amorphous InGaZnO4 (cooled at 270 K/ps), Zn atom (bonded to 3 O; 3.20 Å from the defect) at interstitial H (charge -1; as H on metal; nearest metals In at 1.8 Å, Zn at 2.0 Å, Zn at 2.5 Å, Ga at 3.2 Å and Zn at 3.2 Å) | r2SCAN (remark: such values missed their lab check; a learned potential made the glass; usually not the lowest form at this charge; includes a lasting rearrangement of the glass) | ⁶⁷Zn NQCC (C_Q) 46.5 MHz | quadrupolar asymmetry 0.66